We ran r²SCAN+rVV10 on the reaction Zr-O + NH3 → Zr-NH2 + H-O of one molecule with one Zr-O bond in ZrSiO4 with an amorphous structure (lowest obtained in a survey of bonds of the same type) (remark: this method missed its lab check on reaction energies; a learned potential made the glass; the search is unsure in glasses with a metal; the attacked bond doesn't fully break) and found that its net reaction energy E_rxn (reference: molecule in vacuum and empty glass matrix, negative values favorable) is -0.77 eV.

When a C atom (in C2H5S; bonded to 2 H, C and S) of reacted EtSH (split into C2H5S (on Al) and H (on O)) on bare α-Al2O3(1-102) (coverage 0.82 per nm²) is calculated with PBEsol ΔSCF on r²SCAN+rVV10 geometries (remark: its lab check passed, but had no case like this; other products may be lower), the E_B(C 1s) (adsorbate-free surface E_vac = 0, calibrated to one experimental line) is 290.32 eV.